Computed values

Q: What does r²SCAN ΔSCF give for a Ga atom (neighbours O at 1.79, 1.82, 1.85 and 1.94 Å; nearest metal Ga at 3.01 Å; 2.51 Å from the defect) at interstitial H (charge +1; as a hydroxyl; nearest metals Zn at 2.5 Å, Ga at 2.5 Å, Zn at 2.5 Å, Ga at 2.7 Å and Zn at 3.0 Å) in amorphous InGaZnO4 of low density (5.53 g/cm³) (remark: not checked against measurements; a learned potential made the glass; without the cell's charged background, about 0.2 eV higher per unit of positive charge)?
A: The gallium 2p core-level binding energy minus its mean value in the film without defects is 0.45 eV.

Task: estimate the r²SCAN-D4/SMD//B3LYP-D4 result for the aqueous SiH(GeH3)(SiH3)-GeH3 + F⁻ reaction (Si–Ge cleavage, SiGe cluster model) (associative attack at 1 molar etchant, with 3 more water molecules included explicitly) (remark: this method missed its lab check).
Answer: Gibbs free energy of the reactant complex relative to the separated reactants at 25 °C 34.2 kJ/mol, ΔG‡(TS1) vs. separated reactants (Si–F formation, 25 °C) 56.8 kJ/mol, Gibbs free energy of the first intermediate (adduct) relative to the separated reactants at 25 °C 51.2 kJ/mol, ΔG(IM2) relative to isolated reactants (bond cleaved, new group on central atom, T = 25 °C) 78.0 kJ/mol, Gibbs free energy of TS3 (Si–O bond formation with H transfer) relative to the separated reactants at 25 °C 90.9 kJ/mol and relative free energy of the product complex (PC) at 25 °C, with the sum of the isolated reactants set to zero -2.1 kJ/mol

Q: What does r²SCAN+rVV10 give for O3 adsorbed at the hydroxylated (001) surface of anatase TiO2, with a terminal OH density of 4.7 nm⁻² (undissociated, 0.78 molecules/nm²) (remark: the real surface's reconstruction is left out)?
A: The Bader net charge on the adsorbed molecule or its fragments is -0.03 e and the vacuum level shift upon adsorption is -0.21 eV.

Q: What does HSE06 on r²SCAN+rVV10 geometries give for an unsupported 8-cation-layer (010) slab cleaved from ferroelectric o-HfO2 (Pca21) (c as the polar axis, lateral cell dimensions optimized, areas of the unrelaxed slab, no adsorbates) (remark: not checked against measurements; the k-mesh can miss a band edge)?
A: The E_vac − E_CBM(bulk) averaged over both faces is 2.45 eV.

Task: estimate the ωB97M-V//ωB97X-D3(BJ) result for the gas-phase ion-pair formation e⁻ + GeH2(vinyl) → GeH(vinyl)⁺ (rearranged) + H⁻ + e⁻ (remark: not checked against measurements).
Answer: thermochemical threshold at 0 K 8.75 eV

Q: What does rev-vdW-DF2 give for Al-terminated Al3Ta(110) with an adsorbed I atom?
A: The adsorption-induced change in zero-point energy is 0.01 eV, the net adsorbate charge (Bader partitioning of the electron density) is -0.72 e, the adsorption-induced work function change at a coverage of one adsorbate per 1.4 nm² is 0.30 eV and the harmonic ν_max of the adsorbate is 103 cm-1.

Task: estimate the r²SCAN+rVV10 result for SrZrO3 perovskite (epitaxial (001) film, in-plane biaxial strain of +3%, orthorhombic Pnma, pseudocubic cell with a ≤ b) (remark: not checked against measurements).
Answer: lattice constant a 4.223 angstrom, unit-cell dimension b 4.223 angstrom, lattice constant c 4.025 angstrom, V_cell/Z 71.78 Å3 and average M–X–M angle between connected octahedra 156.9 deg

Task: estimate the ωB97M-V//ωB97X-D3(BJ) result for the gas-phase dissociation Co(CO)2(NO)(PH3)⁺ → Co(CO)2(NO)⁺ + PH3 (remark: not checked against measurements; far from the other functionals; spin-contaminated).
Answer: E_diss at 0 K 1.29 eV

Task: estimate the ωB97X-D3(BJ) result for gaseous SiCl(CH3)2(NHNH2).
Answer: net dipole moment 1.94 D

Task: estimate the B2GP-PLYP-D3(BJ)//ωB97X-D3(BJ) result for gaseous TiEtCl (name: chloro(ethyl)titanium) (remark: the singlet is spin-contaminated, so the true gap is probably about twice this).
Answer: ΔE(triplet → singlet) excluding zero-point energy 0.40 eV

Q: What does DFT (LDA) give for anatase-phase TiO2 in which 2 Sc and 1 Mo replace Ti atoms in a cell of 16 formula units (lowest-energy arrangement identified, zero stress, space group P-4m2, ideal anatase setting with a ≤ b, monodomain, clamped (constant-strain) response at 0 K) (remark: the same calculation in r2SCAN+rVV10 missed its lab check; the soft mode is very sensitive to the pseudopotentials)?
A: The large-signal permittivity along b over ±1 MV/cm is 56.6, the b-axis polarization induced by an electric field of 1 MV/cm is 4.92 μC/cm2 and the energy-storage density W at E = 1 MV/cm (E ∥ b) is 2.36 J/cm³.

Task: estimate the r²SCAN+rVV10 result for a rearranged form of amorphous SiO2 with F, after replacing 2.1 O per nm² by 2 F each (1.45 nm² cell) (remark: one patch of a glass that a learned potential made).
Answer: number of cleaved back bonds in the supercell 0.0

Q: What does r²SCAN+rVV10 give for a surface Ga atom (bonded to 3 As, and to Cl and Hf of the adsorbate; 0.6 Å below the adsorbate-free surface's top heavy atom) beside intact adsorbed HfCl4 on clean GaAs(110) surface (adsorbate coverage of 0.74 per nm²)?
A: The shortest Ga–As bond is 2.37 angstrom, the Ga-As bond length (max) is 2.44 angstrom, the Ga–Cl(ads) bond length is 2.46 angstrom and the Ga–Hf(ads) bond length is 3.21 angstrom.

Q: What does ωB97M-V//ωB97X-D3(BJ) give for gaseous Bi(OH) (name: hydroxobismuth) (remark: not checked against measurements)?
A: The IE_v is 7.85 eV, the AIE is 7.78 eV, the vertical electron affinity (VEA) is 1.05 eV, the AEA is 1.19 eV and the vertical detachment energy (VDE) of the anion is 1.22 eV.

Task: estimate the RPBE on rescaled rev-vdW-DF2 geometries result for P in place of one Mo atom in the top plane of the stepped Mo(321) surface (remark: the same calculation in rev-vdW-DF2 missed its lab check on pure metals).
Answer: reaction energy of P-for-Mo substitution by PH3 gas, with 3/2 H2(g) and solid Mo as by-products -2.33 eV and ΔE_seg (this site minus the equivalent site at 4.0 Å depth) -2.73 eV

Q: What does transition-state theory with Eckart tunneling on ωB97M-V//ωB97X-D3(BJ) give for the insertion reaction HfF4 + SiH2 → Hf(SiH2F)F3 in the gas phase (remark: this method missed its lab check on rates; in ωB97M-V at 300 °C it's limited by collisions, so only an upper bound; overstated, as the saddle lies below the reactants; may be far slower at low pressure)?
A: The log10 rate constant (cm3 molecule-1 s-1, 100 °C, high-P limit) is -9.4, the log10 rate constant (cm3 molecule-1 s-1, 200 °C, high-P limit) is -9.3, the log10 rate constant (cm3 molecule-1 s-1, 300 °C, high-P limit) is -9.3 and the log10 rate constant (cm3 molecule-1 s-1, 400 °C, high-P limit) is -9.2.

Q: What does hybrid DFT (HSE06) give for vacancy-compensated Sr-doped Pca2₁ Hf0.75Zr0.25O2, Sr on 6.25% of cation sites and vacancies on 3.12% of O sites (cell and ions relaxed to zero stress, single Hf23Zr7Sr2O62 SQS cell)?
A: The mean static dielectric constant at fixed strain is 22.2, the static dielectric constant along the long a axis at fixed strain is 20.4, the ε_b at fixed strain (static) is 22.3 and the κ along the polar axis c (static, fixed strain) is 23.8.

Q: What does scalar-relativistic r²SCAN give for an isolated pair of neutral P and I atoms (lowest electronic state found, head-on collision, by centre-of-mass energy) (remark: not checked against measurements)?
A: The closest-approach distance at 1000 eV is 0.573 angstrom and the closest-approach distance at 3000 eV is 0.3843 angstrom.

Q: What does DFT (PBEsol) give for CaTiO3 perovskite ((110) film clamped to the lattice of SrRuO3, space group Pna21, pseudocubic axes a ≤ b) (remark: not checked against measurements)?
A: The lattice constant a is 3.809 angstrom, the unit-cell dimension b is 3.809 angstrom, the lattice constant c is 3.900 angstrom, the V_cell/Z is 56.53 Å3, the average M–X–M angle between connected octahedra is 153.5 deg and the maximum angular distortion of the unit cell from 90° is 2.8 deg.

Q: What does ωB97M-V//ωB97X-D3(BJ) give for the gas-phase electron-impact dissociative ionization e + NiO2 → NiO⁺ + O + 2e (remark: not checked against measurements; a ground state's spin is unsure)?
A: The thermochemical threshold at 0 K is 12.08 eV.

Q: What does LAK on r²SCAN geometries give for a Zn atom (neighbours O at 1.89, 2.00, 2.01 and 2.02 Å; nearest metal Zn at 2.82 Å; 2.85 Å from the defect) at interstitial H (charge 0; as H on metal; nearest metals Zn at 1.7 Å, Zn at 1.7 Å, Zn at 2.5 Å, Zn at 2.9 Å and Zn at 3.0 Å) in amorphous InZnO_x (In/Zn = 1/5) (remark: a learned potential made the glass; the structure isn't a minimum in HSE06; the isotropic part lacks core polarization; this form is never the stable one in HSE06)?
A: The isotropic ⁶⁷Zn hyperfine coupling constant is -9.0 MHz, the smallest-magnitude principal value of the ⁶⁷Zn hyperfine tensor is -8.4 MHz, the ⁶⁷Zn hyperfine principal value (intermediate in magnitude) is -8.9 MHz and the principal ⁶⁷Zn HFCC (largest in magnitude) is -9.7 MHz.

Task: estimate the ωB97M-V//ωB97X-D3(BJ) result for the reactant-complex minimum on the gas-phase potential energy surface for HfCl4 + Si(OH)(CH3)(OSiH3)2 → Hf(OSi(CH3)(OSiH3)2)Cl3 + HCl (singlet; second reactant: a molecular model of a silanol beside a methyl; surface modeled: a low-k organosilicate) (remark: not checked against measurements).
Answer: enthalpy relative to the separated reactants at 298 K -95.7 kJ/mol

Task: estimate the r²SCAN on r²SCAN+rVV10 geometries result for a surface Ta atom (bonded to 5 N, and to Cl of the adsorbate; 0.6 Å below the adsorbate-free surface's top heavy atom; one of 4 alike) beside intact adsorbed HfCl4 on structurally distorted (100)-oriented cubic TaN with a bare surface (adsorbate coverage of 0.65 per nm²) (remark: the thin slab distorts; the surface is metastable, as it has a lower form).
Answer: ground-state QTAIM charge of Ta 1.74 e, QTAIM charge of Ta in the presence of the core hole, including the hole's charge 1.25 e and max–min spread in initial-state Ta 4f7/2 chemical shifts among like atoms 0.24 eV

Task: estimate the transition-state theory on r²SCAN+rVV10 result for the reaction C5HF6O2* + H* → Hhfac at a full inhibitor layer of hexafluoroacetylacetone (enol) (bound by Hhfac + OH* → C5HO2F6* + H2O; 2.7 per nm²) on amorphous Al2O3 with 7.2 OH/nm² (in-plane cell area 1.11 nm²) (remark: this method missed its lab check on layers' densities and losses; one patch of a glass that a learned potential made; the slab has a lower form).
Answer: forward Arrhenius activation energy at 250 °C 1.10 eV, log₁₀(A_f/s⁻¹) at 250 °C 13.4, log10 of the forward rate constant in s⁻¹ at 250 °C 2.8, log10(k_rev/s⁻¹) at 250 °C 12.6, E_A (Arrhenius) for volatile product desorption at 250 °C 0.85 eV and log10 of the pre-exponential factor for product desorption in s⁻¹ at 250 °C 18.1

Task: estimate the RPBE at r²SCAN's lattice result for interstitial hydrogen in β-Si3N4 (charge -1, Cs symmetry, local vibrational mode: the highest of 3).
Answer: ν_harm 2026 cm-1

Task: estimate the transition-state theory with Eckart tunneling on ωB97M-V//ωB97X-D3(BJ) result for the gas-phase reaction HfCpCl3 + Si(NH2)4 → Hf(NHSi(NH2)3)CpCl2 + HCl (second reactant: a molecular model of an amino group; surface modeled: silicon nitride) (remark: not checked against measurements; the pair has a much lower bound form, so the molecule may stay on the site instead; another of the model's groups binds in the highest saddle, which may lie too low).
Answer: common logarithm of the limiting high-pressure reaction probability per collision at 100 °C -7.2, common logarithm of the limiting high-pressure reaction probability per collision at 200 °C -7.3, common logarithm of the limiting high-pressure reaction probability per collision at 300 °C -7.4 and common logarithm of the limiting high-pressure reaction probability per collision at 400 °C -7.4

Q: What does transition-state theory on CCSD(T)//PBE0-D3(BJ) give for the gas-phase reaction Li(OEt) → LiH + MeCHO (remark: not checked against measurements; the saddle lies below the separated products)?
A: The log10 of the high-pressure-limit rate constant in s⁻¹ at 200 °C is -5.6, the log10 of the high-pressure-limit rate constant in s⁻¹ at 300 °C is -1.5 and the log10 of the high-pressure-limit rate constant in s⁻¹ at 400 °C is 1.3.

Q: What does ωB97M-V//ωB97X-D3(BJ) give for the Cl⁻ + IrClBr⁺ ion-pair channel of gas-phase IrCl2Br under electron impact (remark: not checked against measurements; a ground state's spin is unsure)?
A: The thermochemical threshold at 0 K is 8.73 eV.

Task: estimate the r²SCAN on HSE06 geometries result for the tin–silicon complex (Sn_Si–Si_i) in Si (charge +1, spin 1/2, about Cs symmetry, nucleus: Si with 5 Si at 2.34 to 2.45 Å, 2.44 Å from the atom with the most spin) (remark: this charge is never the stable one; the isotropic part lacks core polarization).
Answer: A_iso(²⁹Si) -47.0 MHz and axial spin-dipolar term b of the ²⁹Si A-tensor (A∥ = a_iso + 2b) -2.65 MHz

Task: estimate the DFT (r2SCAN) result for an extra Cu atom in amorphous SiOₓ with x = 1.5 (charge -1, mean over cells' lowest sites) (remark: the glass is a bond-switching model).
Answer: M_tot 0 μ_B

Task: estimate the ωB97X-D3(BJ) result for the pre-reactive complex in the gas-phase insertion reaction of CuCl with SiH2 to give Cu(SiH2Cl) (singlet spin state).
Answer: scissile Cu–Cl bond distance 2.10 angstrom, bond order (Mayer) of the Cu–Cl bond broken on going from reactants to products 0.98, Cu–Si distance (bond formed in the reaction) 2.17 angstrom, Mayer bond index of the Cu-Si bond that the reaction creates 1.07, Si–Cl distance (bond formed in the reaction) 4.27 angstrom and Mayer bond index of the Si-Cl bond that the reaction creates 0.07

Q: What does DFT (r2SCAN) give for an In atom (neighbours O at 2.06, 2.12, 2.14 and 2.38 Å; nearest metal Zn at 2.93 Å; 1.84 Å from the defect) with the most spin in its sphere at an O vacancy (charge +1; the missing O was bonded to 3 In; nearest metals In at 1.8 Å, In at 2.3 Å, In at 3.4 Å, In at 3.6 Å and In at 3.7 Å) in amorphous InZnO_x (In/Zn = 2/1) (remark: a learned potential made the glass; it may ionize in a larger cell; this form is never the stable one in HSE06)?
A: The atomic s spin population ρ_s in the PAW sphere is 0.113 electrons, the n_p↑ − n_p↓ within the atomic PAW sphere is 0.073 electrons and the on-site d spin population (PAW sphere) is 0.003 electrons.